First-principles data

Cd₂Hg₂TeSSe₂ (Pm, monoclinic) was studied in r²SCAN (remark: doubtful: it includes the strain energy of another functional's geometry), where its energy of mixing from CdHgSSe and CdHgTeSe in the R3m structure equals 9.041 meV/atom.